Ba3Sr2Sc4NbO13 (P-1) by r2SCAN -> bulk modulus 117 GPa
Cs2Ge4NiPt3 (P1) by r2SCAN -> bulk modulus 39 GPa
Co3NiSn6Te6 (R-3) by r2SCAN -> bulk modulus 76 GPa
cadmium metatantalate (CdTa2O6) (P4_2/mnm) by r2SCAN -> bulk modulus 204 GPa
BeGe2SeSiZr2 (P4/nmm) by r2SCAN -> bulk modulus 117 GPa
B6Co8Fe3Ni12 (Fm-3m) by r2SCAN -> bulk modulus 237 GPa
GeOs (P2_13) by r2SCAN -> bulk modulus 196 GPa
BaSr3Be4F16 (P-4) by r2SCAN -> bulk modulus 78 GPa